Computed values

r2SCAN+rVV10 predicts that a free-standing ZrO2 slab (parent phase: polar orthorhombic Pca21, orientation: (111), cation layers: 6) (polar axis c, with 1 × (OH⁻ added on the positive face and H⁺ added on the negative face), doped with 1 Sr for Zr and 1 O vacancy per 46 Å² cell, dopants in the outermost cation layer at the polarization's negative face) (remark: this method missed its lab check; includes a lasting rearrangement of the host; the doped film is only metastable with the dopants in the middle) has a segregation energy relative to the film centre, negative if favourable of -2.467 eV per Sr.